First-principles data

PBEsol gives randomly distributed O interstitials in W (space group Im-3m) (concentration of 3.0 per 100 host sites) a typical spacing from one oxygen atom to the closest other oxygen atom of 4.30 Å, a typical dNN(O→W) of 1.95 Å and a typical spacing from one tungsten atom to the closest other tungsten atom of 2.69 Å. r2SCAN+rVV10 predicts that wurtzite ZnO alloyed with Cd at 4.17% of the cation sites (zero external stress, random alloy modelled by one Zn46Cd2O48 SQS) (remark: not checked against measurements) has a kt² of 8.9 %. detailed balance with unit sticking on optB88-vdW//rev-vdW-DF2 gives CH2CHNH2 adsorbed on the (111) facet of NiSi2 with Si as the terminating layer (remark: the same calculation in rev-vdW-DF2 missed its lab check on binding energies) a log10 k_des(200 °C) in s⁻¹ of 7.9, a log10 k_des(300 °C) in s⁻¹ of 9.8 and a log10 k_des(400 °C) in s⁻¹ of 11.1. transition-state theory on optB88-vdW//r2SCAN+rVV10 (no better than guessing on published processes) predicts that the initial uptake of tetrakis(ethylmethylamido)hafnium after the inhibitor acetic acid (100 Pa; a layer with a one-molecule gap in each cell wherever it stays) on bare Cu(111) versus amorphous SiO2 with 4.1 OH per nm² (precursor at 10 Pa) (remark: r2SCAN+rVV10 missed its lab check on sticking probabilities; first steps on ideal surfaces, not a film's selectivity; one patch of a glass that a learned potential made; the slab has a lower form; this approach missed its lab check on selectivity; uptake on Cu(111) is rough; uptake on SiO2 is rough) has a log10 of the uptake selectivity for Cu(111) over SiO2 (ratio of rates) at 150 °C of -13.6.